DFT results

Crystal	Case	Functional	Remark	E_B(C 1s) (adsorbate-free surface E_vac = 0, calibrated to one experimental line) [eV]
monoclinic HfO2(-111) fluorinated to 18.3 F atoms/nm²	C atom (bonded to H, O and 2 C) of intact adsorbed AlMe2(OiPr), adsorption density 0.76 nm⁻²	HSE06 ΔSCF on r2SCAN+rVV10 geometries	its lab check passed, but had no case like this; the surface is metastable, as it has a lower form; a bond of the surface opens	293.96
SiO2(101) (α-cristobalite, single SiOH: 4.9 nm⁻²)	C atom (in C7H9Mn; bonded to 2 H and 2 C) of the adsorbed product of the step O-H* + Mn(EtCp)2 → O-Mn(EtCp)* + EtCpH, adsorption density 0.61 nm⁻²	PBEsol ΔSCF on r2SCAN+rVV10 geometries	its lab check passed, but had no case like this; the product may have lower forms	290.12